Calculated properties

Q: What does HSE06-D3(BJ)//r2SCAN+rVV10 give for the reaction MoOCl4 → MoOCl3* + Cl* (opening one of the surface's Si-O bonds) on amorphous SiO2 with 4.1 F per nm² (1.45 nm² cell) (remark: not checked against measurements; one patch of a glass that a learned potential made; the slab has a lower form)?
A: The reaction energy (from the separated reactants to the adsorbed products) is -0.63 eV.

Task: estimate the optB88-vdW//r2SCAN+rVV10 result for the reaction O-H* + MoCl5 → O-MoCl4* + HCl at a full inhibitor layer of acetylacetone (enol) (bound by Hacac + OH* → C5H7O2* + H2O; 3.3 per nm²) on a-HfO2 with a surface OH coverage of 6.7 per nm² (supercell area of 1.19 nm²) (remark: not checked against measurements; a product has no bond to the surface, and might desorb; a surface atom is drawn up, over an unknown barrier; one patch of a glass that a learned potential made).
Answer: reaction energy (from the separated reactants to the adsorbed products) -1.26 eV and reaction energy (from the separated reactants to the separated products) -1.05 eV